According to r2SCAN+rVV10 with HSE06 band edges, rhombohedral ScBO$_3$(10-14)/orthorhombic ScAlO$_3$(100) has an E$_v$(ScBO$_3$) - E$_v$(ScAlO$_3$) of -0.30 eV and an E$_c$(ScBO$_3$) - E$_c$(ScAlO$_3$) of -0.52 eV. According to r2SCAN+rVV10 with HSE06 band edges, cubic InAs(110)/orthorhombic InOF(101) has an E$_v$(InAs) - E$_v$(InOF) of 3.12 eV and an E$_c$(InAs) - E$_c$(InOF) of 0.27 eV. At the r2SCAN+rVV10 with dielectric-dependent hybrid r2SCAN band edges level, tetragonal Si$_3$Ge(112) [diamond structure (110)]/cubic Si(110) (remark: not checked against measurements) shows an E$_v$(Si$_3$Ge) - E$_v$(Si) of 0.26 eV and an E$_c$(Si$_3$Ge) - E$_c$(Si) of -0.05 eV. In experiments on the interface of Si with Si0.75Ge0.25, the conduction band offset is 0 eV (in size, film, strained, on unstrained Si (y = 0), error 60 meV, in situ x-ray photoemission). In experiments on the interface of Si0.75Ge0.25 with Si, the valence band offset is 0.13 eV (Si0.75Ge0.25's edge is the higher). According to r2SCAN+rVV10 with HSE06 band edges, P41212 TeO2(110) on Fm-3m PbSe(111) has an E$_v$(TeO$_2$) - E$_v$(PbSe) of -2.71 eV.